Simulation summary

* interstitial H near the interface of amorphous La2O3 on amorphous SiO2, 1.6 Å into the amorphous La2O3 from interface 1, bonded to 1 La + 1 O at charge +1, bonded to 3 La at charge -1: HSE06 hybrid DFT (remark: one site in one model; a metastable level; the H stays a proton, with its electrons on the stack's own atoms; not converged with the cell's size; its depth differs with its charge; this method missed its lab check) thermodynamic charge-state transition energy (0/-1) measured from the valence band top of amorphous La2O3 1.74 eV, thermodynamic transition level (0/-1), energy below the conduction band minimum of amorphous La2O3 2.98 eV, thermodynamic charge-state transition energy (0/-1) measured from the valence band top of amorphous SiO2 3.82 eV, thermodynamic transition level (0/-1), energy below the conduction band minimum of amorphous SiO2 3.65 eV
* hydrogen interstitial close to the amorphous La2O3/amorphous HfO2 interface, 3.8 Å into the amorphous HfO2 from interface 1, bonded to 1 O at charge +1, bonded to 2 Hf + 2 La at charge -1: TASK (remark: one site in one model; its depth differs with its charge; the same calculation in HSE06 missed its lab check) thermodynamic charge-state transition energy (+1/-1) measured from the valence band top of amorphous La2O3 2.46 eV